First-principles data

formula  symmetry  case  functional  result
γ''-NbNi3  I4/mmm  +1.5% biaxial strain in the (001) plane, other dimensions held  AM05  D(E) averaged from about 0.2 eV below to about 0.2 eV above E_F 0.442 states/eV per atom; mean Fermi speed 3.875 10⁵ m/s
monoclinic InZnGeAs3  Cm  under biaxial strain of +1.5% in the (001) plane  DFT-r2SCAN  longest In–neighbour distance in the first coordination sphere 2.665 Å; ε_⊥ (normal to the (001) plane) -1.183 %
monoclinic Ga3Al5N6Sb2  Cm  -  DFT-PBEsol  formation energy per atom -0.43 eV/atom
tetragonal AlZn3La  I4mm  [110] axis strained uniaxially by +1.6%  DFT-r2SCAN  average lateral strain -0.461 %
monoclinic AlYCl6  C2  under biaxial strain of -2% in the (001) plane  PET-OMat-S+D3(BJ) (machine-learned potential)  energy difference ΔE with respect to the unstrained lattice 4.141 meV/atom; mean in-plane stress (negative in compression) -1.316 GPa
La3RuSn  Pm-3m  at 2 GPa  SCAN  volume 30.7 Å3/atom
Sr2RhFeGe2  P-4m2  -  DFT-r2SCAN  D(E) averaged from about 0.2 eV below to about 0.2 eV above E_F 0.668 states/eV per atom
tetragonal Pd5Zr3  P4/mmm  +2.25% uniaxial deformation along [110], cell otherwise fixed  r2SCAN-L  D(E) averaged from about 0.2 eV below to about 0.2 eV above E_F 0.558 states/eV per atom